DFT results

1. 0.5 ML O(3-fold hollow)/Mo(110)-(2×1), C atom (bonded to 3 H and Si; one of 3 alike) of intact adsorbed SiMe3(OMe), coverage 0.89 per nm²: RPBE ΔSCF on r2SCAN+rVV10 geometries (remark: its lab check passed, but had no case like this; at best metastable, as a reacted form is lower) core-level C 1s binding energy (from the Fermi level, calibrated to one measured line) 284.20 eV
2. bare CoSi2(111), ending in a Si-Co-Si trilayer, C atom (bonded to 2 O and C) of intact adsorbed EtCOOH, coverage 0.91 per nm²: RPBE ΔSCF on r2SCAN+rVV10 geometries (remark: its lab check passed, but had no case like this; at best metastable, as a reacted form is lower) core-level C 1s binding energy (from the Fermi level, calibrated to one measured line) 287.41 eV